Calculated properties

[r2SCAN meta-GGA] NbCrFe in No. 74: plasma energy = 2.36 eV, rms electron group velocity at EF = 1.80 ×10⁵ m/s, product of resistivity and mean free path = 17.5 ×10⁻¹⁶ Ω m², ħω_p,min = 2.01 eV, ωp,max = 2.78 eV, best-axis ρλ = 13.1 ×10⁻¹⁶ Ω m²
[r2SCAN meta-GGA] Ta2NbFe8Al in No. 156: plasma energy = 2.27 eV, rms electron group velocity at EF = 1.94 ×10⁵ m/s, product of resistivity and mean free path = 20.7 ×10⁻¹⁶ Ω m², ħω_p,min = 2.16 eV, ωp,max = 2.33 eV, best-axis ρλ = 20.3 ×10⁻¹⁶ Ω m²
[r2SCAN meta-GGA] FeNiGe4 in No. 140: plasma energy = 2.84 eV, rms electron group velocity at EF = 3.74 ×10⁵ m/s, product of resistivity and mean free path = 25.5 ×10⁻¹⁶ Ω m², ħω_p,min = 2.80 eV, ωp,max = 2.91 eV, best-axis ρλ = 25.5 ×10⁻¹⁶ Ω m²
[r2SCAN meta-GGA] CrPdPt2 in No. 123: plasma energy = 5.46 eV, rms electron group velocity at EF = 3.67 ×10⁵ m/s, product of resistivity and mean free path = 6.74 ×10⁻¹⁶ Ω m², ħω_p,min = 5.38 eV, ωp,max = 5.51 eV, best-axis ρλ = 6.66 ×10⁻¹⁶ Ω m²
[r2SCAN meta-GGA] YbNi2B2C in No. 139: plasma energy = 3.08 eV, rms electron group velocity at EF = 3.01 ×10⁵ m/s, product of resistivity and mean free path = 17.0 ×10⁻¹⁶ Ω m², ħω_p,min = 3.04 eV, ωp,max = 3.11 eV, best-axis ρλ = 16.7 ×10⁻¹⁶ Ω m²
[r2SCAN meta-GGA] MoMnRhSi in No. 216: plasma energy = 2.61 eV, rms electron group velocity at EF = 3.36 ×10⁵ m/s, product of resistivity and mean free path = 25.8 ×10⁻¹⁶ Ω m², spin polarisation of the current = 40 %
[r2SCAN meta-GGA] SrCa2Pt2 in No. 36: plasma energy = 1.51 eV, rms electron group velocity at EF = 3.54 ×10⁵ m/s, product of resistivity and mean free path = 82.1 ×10⁻¹⁶ Ω m², ħω_p,min = 1.39 eV, ωp,max = 1.71 eV, best-axis ρλ = 67.0 ×10⁻¹⁶ Ω m²
[r2SCAN meta-GGA] MgZrAgZn in F-43m: plasma energy = 4.90 eV, rms electron group velocity at EF = 6.46 ×10⁵ m/s, product of resistivity and mean free path = 13.4 ×10⁻¹⁶ Ω m²
[r²SCAN+rVV10] SnTe5 in No. 12: plasma energy = 1.69 eV, rms electron group velocity at EF = 4.14 ×10⁵ m/s, product of resistivity and mean free path = 75.5 ×10⁻¹⁶ Ω m², ħω_p,min = 1.57 eV, ωp,max = 1.79 eV, best-axis ρλ = 62.7 ×10⁻¹⁶ Ω m²
[r2SCAN meta-GGA] Sr2Ir3CuSn4 in No. 115: plasma energy = 3.82 eV, rms electron group velocity at EF = 4.50 ×10⁵ m/s, product of resistivity and mean free path = 16.2 ×10⁻¹⁶ Ω m², ħω_p,min = 2.27 eV, ωp,max = 4.39 eV, best-axis ρλ = 12.4 ×10⁻¹⁶ Ω m²
[r2SCAN meta-GGA] Y3Mg3N in No. 227: plasma energy = 1.69 eV, rms electron group velocity at EF = 2.27 ×10⁵ m/s, product of resistivity and mean free path = 41.9 ×10⁻¹⁶ Ω m²
[r2SCAN meta-GGA] La4Rh2Ir in No. 43: plasma energy = 1.95 eV, rms electron group velocity at EF = 2.58 ×10⁵ m/s, product of resistivity and mean free path = 37.1 ×10⁻¹⁶ Ω m², ħω_p,min = 1.79 eV, ωp,max = 2.19 eV, best-axis ρλ = 30.5 ×10⁻¹⁶ Ω m²
[r2SCAN meta-GGA] CaAu4Al2 in No. 139: plasma energy = 5.64 eV, rms electron group velocity at EF = 8.86 ×10⁵ m/s, product of resistivity and mean free path = 14.3 ×10⁻¹⁶ Ω m², ħω_p,min = 4.97 eV, ωp,max = 5.94 eV, best-axis ρλ = 12.8 ×10⁻¹⁶ Ω m²
[r2SCAN meta-GGA] MnCu6Ga in No. 187: plasma energy = 4.12 eV, rms electron group velocity at EF = 5.14 ×10⁵ m/s, product of resistivity and mean free path = 16.4 ×10⁻¹⁶ Ω m², ħω_p,min = 3.82 eV, ωp,max = 4.26 eV, best-axis ρλ = 15.8 ×10⁻¹⁶ Ω m²
[r2SCAN meta-GGA] CaNi2Zn5 in No. 71: plasma energy = 5.34 eV, rms electron group velocity at EF = 6.19 ×10⁵ m/s, product of resistivity and mean free path = 11.4 ×10⁻¹⁶ Ω m², ħω_p,min = 4.97 eV, ωp,max = 5.80 eV, best-axis ρλ = 9.73 ×10⁻¹⁶ Ω m²
[r2SCAN meta-GGA] Hf6Co5Ru in No. 71: plasma energy = 3.59 eV, rms electron group velocity at EF = 4.30 ×10⁵ m/s, product of resistivity and mean free path = 17.6 ×10⁻¹⁶ Ω m², ħω_p,min = 3.26 eV, ωp,max = 3.85 eV, best-axis ρλ = 15.4 ×10⁻¹⁶ Ω m²
[r2SCAN meta-GGA] La2Rh3CuGe4 in P-4m2: plasma energy = 4.20 eV, rms electron group velocity at EF = 4.43 ×10⁵ m/s, product of resistivity and mean free path = 13.1 ×10⁻¹⁶ Ω m², ħω_p,min = 2.57 eV, ωp,max = 4.81 eV, best-axis ρλ = 10.0 ×10⁻¹⁶ Ω m²
[r2SCAN meta-GGA] Sc2PdAg in P4/mmm: plasma energy = 5.99 eV, rms electron group velocity at EF = 5.98 ×10⁵ m/s, product of resistivity and mean free path = 8.46 ×10⁻¹⁶ Ω m², ħω_p,min = 5.89 eV, ωp,max = 6.04 eV, best-axis ρλ = 8.38 ×10⁻¹⁶ Ω m²
[r²SCAN+rVV10] MnCr2GeTe6 in No. 146: plasma energy = 1.82 eV, rms electron group velocity at EF = 3.40 ×10⁵ m/s, product of resistivity and mean free path = 52.9 ×10⁻¹⁶ Ω m², ħω_p,min = 1.72 eV, ωp,max = 2.00 eV, best-axis ρλ = 44.1 ×10⁻¹⁶ Ω m²
[r2SCAN meta-GGA] Ti3Au2Zn4 in C2/m: plasma energy = 2.87 eV, rms electron group velocity at EF = 3.01 ×10⁵ m/s, product of resistivity and mean free path = 19.5 ×10⁻¹⁶ Ω m², ħω_p,min = 1.91 eV, ωp,max = 4.02 eV, best-axis ρλ = 10.7 ×10⁻¹⁶ Ω m²
[r2SCAN meta-GGA] RhPdSb4 in P21/c: plasma energy = 3.14 eV, rms electron group velocity at EF = 4.21 ×10⁵ m/s, product of resistivity and mean free path = 23.6 ×10⁻¹⁶ Ω m², ħω_p,min = 2.81 eV, ωp,max = 3.45 eV, best-axis ρλ = 21.2 ×10⁻¹⁶ Ω m²
[r2SCAN meta-GGA] Y4Rh7Sn6 in Im-3m: plasma energy = 2.82 eV, rms electron group velocity at EF = 3.44 ×10⁵ m/s, product of resistivity and mean free path = 22.9 ×10⁻¹⁶ Ω m²
[r2SCAN meta-GGA] Zr5Sn3Sb in No. 193: plasma energy = 2.73 eV, rms electron group velocity at EF = 3.97 ×10⁵ m/s, product of resistivity and mean free path = 27.7 ×10⁻¹⁶ Ω m², ħω_p,min = 2.07 eV, ωp,max = 3.72 eV, best-axis ρλ = 15.8 ×10⁻¹⁶ Ω m²
[r²SCAN+rVV10] AuVTe4 in P21/c: plasma energy = 1.70 eV, rms electron group velocity at EF = 2.90 ×10⁵ m/s, product of resistivity and mean free path = 62.6 ×10⁻¹⁶ Ω m², ħω_p,min = 1.19 eV, ωp,max = 1.98 eV, best-axis ρλ = 46.9 ×10⁻¹⁶ Ω m²
[r²SCAN+rVV10] In3BiTe in No. 11: plasma energy = 0.75 eV, rms electron group velocity at EF = 4.89 ×10⁵ m/s, product of resistivity and mean free path = 452 ×10⁻¹⁶ Ω m², ħω_p,min = 0.61 eV, ωp,max = 0.87 eV, best-axis ρλ = 348 ×10⁻¹⁶ Ω m²
[r²SCAN+rVV10] NiPdSe4 in No. 10: plasma energy = 4.22 eV, rms electron group velocity at EF = 5.51 ×10⁵ m/s, product of resistivity and mean free path = 16.0 ×10⁻¹⁶ Ω m², ħω_p,min = 3.98 eV, ωp,max = 4.41 eV, best-axis ρλ = 15.1 ×10⁻¹⁶ Ω m²
[r2SCAN meta-GGA] Cd2Re2O7 in Fd-3m: plasma energy = 0.90 eV, rms electron group velocity at EF = 1.32 ×10⁵ m/s, product of resistivity and mean free path = 84.8 ×10⁻¹⁶ Ω m²
[r2SCAN meta-GGA] Ca2YIn3 in P4/mmm: plasma energy = 4.58 eV, rms electron group velocity at EF = 7.60 ×10⁵ m/s, product of resistivity and mean free path = 19.1 ×10⁻¹⁶ Ω m², ħω_p,min = 3.91 eV, ωp,max = 4.88 eV, best-axis ρλ = 16.8 ×10⁻¹⁶ Ω m²
[r2SCAN meta-GGA] Ca2Pd4GaSn3 in No. 115: plasma energy = 5.20 eV, rms electron group velocity at EF = 6.72 ×10⁵ m/s, product of resistivity and mean free path = 12.7 ×10⁻¹⁶ Ω m², ħω_p,min = 4.16 eV, ωp,max = 5.65 eV, best-axis ρλ = 10.5 ×10⁻¹⁶ Ω m²
[r2SCAN meta-GGA] PtAu4 in No. 65: plasma energy = 6.76 eV, rms electron group velocity at EF = 9.40 ×10⁵ m/s, product of resistivity and mean free path = 10.6 ×10⁻¹⁶ Ω m², ħω_p,min = 6.37 eV, ωp,max = 7.46 eV, best-axis ρλ = 7.96 ×10⁻¹⁶ Ω m²
[r2SCAN meta-GGA] Pd6Cu2Sb in No. 12: plasma energy = 4.44 eV, rms electron group velocity at EF = 5.18 ×10⁵ m/s, product of resistivity and mean free path = 13.9 ×10⁻¹⁶ Ω m², ħω_p,min = 4.29 eV, ωp,max = 4.62 eV, best-axis ρλ = 13.5 ×10⁻¹⁶ Ω m²
[r2SCAN meta-GGA] BaMgRh in No. 129: plasma energy = 3.61 eV, rms electron group velocity at EF = 4.91 ×10⁵ m/s, product of resistivity and mean free path = 20.1 ×10⁻¹⁶ Ω m², ħω_p,min = 2.34 eV, ωp,max = 4.10 eV, best-axis ρλ = 16.4 ×10⁻¹⁶ Ω m²